According to ωB97M-V//ωB97X-D3(BJ), the gas-phase dissociation GeMe2(NH2)⁻ → GeMe(NH2) + CH3⁻ (remark: not checked against measurements) has a reaction energy for dissociation at 0 K of 2.62 eV.

According to transition-state theory on rev-vdW-DF2//r2SCAN+rVV10, the reaction MoCp2H2 → MoH(C5H5)2* + H* (MoCp2H2 = bis(cyclopentadienyl)dihydridomolybdenum) at a full inhibitor layer of aniline (bound by aniline → C6H6N* + ½ H2; 2.6 per nm²) on bare Mo(110) (1.54 nm² cell, gas at 10 Pa) (remark: not checked against measurements; a spectator ligand has slipped on or left its metal; from a constrained structure, not a true saddle; the inhibitors move aside, over an unknown barrier; with estimated vibrations) has a log10 k$_{fwd}$ (k$_{fwd}$ in s⁻¹, adsorbed reactant) at 250 °C of -17.6.